Computed values

DFT-r2SCAN predicts that KNa2N (Fm-3m) has a total magnetic moment per atom of 0.00 Bohr magnetons per atom.
r²SCAN+rVV10 gives monoclinic Hg3TlKSe4 (C2/m) a mass per unit volume of 7.47 g/cm^3 and a cohesive energy E_c of 2.31 eV/atom.
r²SCAN+D4 predicts that triclinic S4As2F12 (P-1) has a volume per atom of 16.9 Å^3/atom.
As measured, CoF3 (phase not stated) has a density of 3.88 g/cm³ (hexagonal crystals). r²SCAN+U gives CoF3 (I41/a) a mass per unit volume of 2.90 g/cm^3.
DFT-PBE gives tetragonal Sc2BC2 (I4/mmm) a G-modulus of 72 GPa and a modulus of elasticity of 183 GPa.
HSEsol gives monoclinic LuCsSiS4 (P21) a volume per atom of 25.8 Å^3/atom.
GW (G₀W₀@r²SCAN) predicts that tetragonal ReAgO4 (I41/a) (start: r²SCAN) has a calculated band-gap energy of 4.10 eV.
Experiment gives FeBiO3 (perovskite) a saturation moment per atom of 0.01 μB (in a saturating field, 5 K, weak ferromagnetism of canted antiferromagnet, epitaxial film, SQUID magnetometry). HSE06+D3 gives rhombohedral FeBiO3 a total magnetic moment per atom of 0.00 Bohr magnetons per atom.
DFT-r2SCAN gives orthorhombic GaZn2LiO4 (Cmcm) a volume per atom of 11.8 Å^3/atom.
DFT-r2SCAN gives cubic IrLaH6 (Pa-3) a total magnetic moment per atom of 0.00 Bohr magnetons per atom.
DFT-HSE06 gives orthorhombic CuLaBaSe3 (Cmcm) a calculated minimum direct energy gap of 2.22 eV.
DFT-r2SCAN predicts that cubic double perovskite OsScBa2O6 has a decomposition energy per O2 released of 5.49 eV per molecule and a mass loss as O2 in the first decomposition step of 6.6 %.
r²SCAN+U predicts that orthorhombic Ta2Ni4O9 (Pbcn) (remark: the magnetic order is undecided) has a total magnetic moment per atom of 0.00 Bohr magnetons per atom.
HSEsol gives Sr2SnS4 (Ama2) a total magnetic moment per atom of 0.00 Bohr magnetons per atom.
DFT-PBE gives monoclinic La2O5Te (Cc) a mass per unit volume of 5.98 g/cm^3, a signed distance to the hull of all other phases (positive above) of 31 meV atom⁻¹ and a cohesive energy E_c of 5.88 eV/atom.
DFT-r2SCAN predicts that tetragonal CdNa2S2 (P42/nmc) has a mass per unit volume of 3.10 g/cm^3, a signed distance to the hull of all other phases (positive above) of 126 meV atom⁻¹ and a cohesive energy E_c of 2.82 eV/atom.
DFT-HSE06 predicts that Zr2N2Se (P63/mmc) has a calculated band-gap energy of 1.16 eV.
DFT-PBE predicts that tetragonal Ni4Nb5As4 (I4/m) has a ΔE_f of -0.54 eV/atom.
DFT-r2SCAN predicts that LaFe9Si4 (I4/mcm) (remark: the magnetic order is undecided) has a total magnetic moment per atom of 1.55 Bohr magnetons per atom.
DFT-PBE gives tetragonal PtTa (P4/mmm) a mass per unit volume of 19.00 g/cm^3, a cohesive energy E_c of 7.48 eV/atom and a total DOS at the Fermi energy of 0.57 per eV per atom.
DFT-r2SCAN gives monoclinic TiCdTeO6 (P21) a ΔE_f of -1.86 eV/atom.
DFT-r2SCAN gives monoclinic EuB2O3F2 (P21/c) a ΔE_f of -3.13 eV/atom.
DFT-r2SCAN predicts that hexagonal NiMnP (P-62m) has a ΔE_f of -0.64 eV/atom.
DFT-r2SCAN gives orthorhombic Bi2Mn3 (Ibam) an anisotropy field μ0H_A (self-consistent r2SCAN) of 4.4 T, a self-consistent r2SCAN magnetic hardness parameter of 2.09, a theoretical maximum BH product from self-consistent r2SCAN calculations of 51 kJ/m³ and a magnetisation μ_0M computed with the r²SCAN functional of 0.51 T.